DFT results

Ti2Cr (space group Cmcm, no. 63) (+2.4% strain along [010], no Poisson relaxation) was studied in DFT-PBEsol, where its lowest optical phonon at the zone centre (negative if imaginary) equals 116.5 cm⁻¹.
Within DFT-PBEsol, KSrI3 (space group Cmcm, no. 63) (under 2 GPa pressure) is found to have a lowest optical phonon at the zone centre (negative if imaginary) of 20.55 cm⁻¹, a mean electronic relative permittivity of 3.804 and a long-wavelength refractive index (mean over directions) of 1.950.
Within r2SCAN+rVV10, Ga2Se2Te (space group R-3m, no. 166) (+1% (0001) biaxial strain, out-of-plane dimension fixed) is found to have a lowest optical phonon at the zone centre (negative if imaginary) of -55.49 cm⁻¹.
Within DFT-PBEsol, La3As2S (space group Immm) is found to have a lowest optical phonon at the zone centre (negative if imaginary) of 90.72 cm⁻¹.
Within DFT-r2SCAN, La2RhTe (space group R-3m, no. 166) is found to have a lowest optical phonon at the zone centre (negative if imaginary) of 68.99 cm⁻¹.
D022 NbAl3 ((110) in-plane biaxial strain of -2.4%) was studied in DFT-HSE06, where its lowest optical phonon at the zone centre (negative if imaginary) equals 190.2 cm⁻¹.
Within PET-MAD-S 1.6 (machine-learned potential), Ag3AuTeSe (space group R3, no. 146) (+1.6% (0001) biaxial strain, out-of-plane dimension fixed) is found to have a lowest optical phonon at the zone centre (negative if imaginary) of 41.83 cm⁻¹.
Within PET-OMAD-S (machine-learned potential), ordered In0.125Ga0.625Al0.25As (space group R3m, no. 160) is found to have a lowest optical phonon at the zone centre (negative if imaginary) of 27.01 cm⁻¹.
Within DFT-PBEsol, BaGa2Se2Te2 (space group Cccm, no. 66) is found to have a lowest optical phonon at the zone centre (negative if imaginary) of 25.79 cm⁻¹.
ordered TiI0.5Cl0.5Br2 (space group Pm, no. 6) (with the lattice vectors of Zr2IClBr4) was studied in rVV10, where its lowest optical phonon at the zone centre (negative if imaginary) equals 33.87 cm⁻¹.
Within DFT-PBEsol, PdNiO2 (space group R-3m) (+0.5% biaxial strain in the (0001) plane) is found to have a lowest optical phonon at the zone centre (negative if imaginary) of 148.5 cm⁻¹.
Within rVV10, IF3 (space group Cmc21) is found to have a lowest optical phonon at the zone centre (negative if imaginary) of 24.04 cm⁻¹.